Mg3 O4 Zn1 (space group P4/nmm) (-1.5% biaxial strain parallel to (001)) was studied in PET-OMAD-S (machine-learned potential), where its mean atomic volume equals 9.3 Å3/atom. Ni5 Sn1 (space group Cmmm) was studied in HISS, where its mean atomic volume equals 11.6 Å3/atom.